Within r2SCAN meta-GGA, the (310) surface of Ni4Zn5As4 (P-43m) (no spin) is found to have a surface energy of 0.7 J/m².
PtZn35Te36 (Pmm2, No. 25) was studied in r²SCAN+rVV10, where its volume equals 28 Å³ per atom.
Within r2SCAN meta-GGA, the (0001) surface of CoSn (P6/mmm) is found to have a surface energy of 1.1 J/m².
CsPt8Si8 (C2/m) was studied in r2SCAN meta-GGA, where its formation energy equals -0.6 eV per atom.
Pt13B2 (P-1, No. 2) was studied in r2SCAN meta-GGA, where its magnetic moment equals 0.0 μB per atom.
Within r2SCAN meta-GGA, Ta2Ti2NaN5 (C2/m, No. 12) is found to have a volume of 10 Å³ per atom.
Within r²SCAN+rVV10, YSi (I41/amd, No. 141) (remark: the magnetic order is undecided) is found to have a largest atomic moment of 0.09 μB, a magnetisation of 0.06 T and a size of the spin polarisation at Fermi level of 23 %.
Ba4Fe3Cr(SO4)8 (P1) was studied in r²SCAN+U, where its bulk modulus equals 39 GPa.
Within r2SCAN meta-GGA, Mn2AlB (P63/mmc) is found to have a formation energy of -0.2 eV per atom.
Within GGA-PBEsol, the (116) surface of ThZrBi (I4/mmm) is found to have a surface energy of 1.3 J/m².
VTi4N5 (Immm, No. 71) was studied in r2SCAN meta-GGA, where its density equals 5.51 g/cm³, its energy above competing phases equals 11 meV/atom, its cohesive energy equals 6.55 eV/atom and its states at Fermi level equals 0.37 per eV per atom.
NiTaWO6 (P42nm) was studied in r2SCAN meta-GGA, where its magnetic moment equals 0.0 μB per atom.
Within GGA-PBEsol, Ru15Ti16Sb (Fm-3m, No. 225) is found to have a volume of 14 Å³ per atom.
Ta2Ba4S9 (P321, No. 150) was studied in r2SCAN meta-GGA, where its shear modulus equals 21 GPa and its Young's modulus equals 54 GPa.
Within r2SCAN meta-GGA, the (11-2) surface of SrBeGeO4 (Cc) (remark: may be polar) is found to have a surface energy of 1.2 J/m².
Within r2SCAN meta-GGA, Ga3Ru4Ge (Pmmm, No. 47) is found to have a formation energy of -0.3 eV per atom.
Within r²SCAN, from the Fermi surface, AlTiCu2 (Fm-3m, No. 225) is found to have a mean plasma frequency of 4.88 eV.
CaMgC2O6 (P-4n2, No. 118) was studied in PBEsol, at the ground state's structure, where its estimated depth of Ce³⁺'s 5d level below the conduction band equals 1.39 eV.
Within r2SCAN meta-GGA, the (110) facet of Zn2CdF6 (P42/mnm, No. 136) is found to have an ionization energy of 8.2 eV.
Within r2SCAN meta-GGA, Pt3Ho7 (P63mc, No. 186) is found to have a formation energy of -0.9 eV per atom.
ThCdBaTe4 (Ama2, No. 40) was studied in HSE06 hybrid DFT, where its calculated least direct gap equals 2.16 eV and its calculated band gap with spin-orbit coupling equals 2.08 eV.
Zr2Se3 (C2/m, No. 12) was studied in r2SCAN meta-GGA, where its volume equals 23 Å³ per atom.
RbKSn2O3 (R-3m) was studied in HSE06 hybrid DFT, where its calculated band gap equals 1.8 eV.
Within r²SCAN+rVV10, HfIn2Se3 (C2/m, No. 12) is found to have a magnetic moment of 0.0 μB per atom.